Calculations on Zr₂P₂S (space group I4/mmm) with DFT-r2SCAN yield a volume of 30.6 Å³ per atom.

With WC, we obtain for wurtzite magnesium telluride (-1.5% biaxial strain in the (0001) plane) (remark: without LO-TO splitting) a top optical phonon of 270 cm⁻¹.

Calculations on PtTeBr2 (space group P21/m) with DFT-HSE06 yield a calculated band gap of 1.68 eV.

With PET-OMat-S (machine-learned potential), we obtain for CoNi₂In₂ (space group P3m1) a volume of 16.0 Å³ per atom.